Computed values

Compound  Space group  System  Theory  Electron work function [eV]
KFe2As2(101)  No. 139  7.2 Å film  PW91  4.03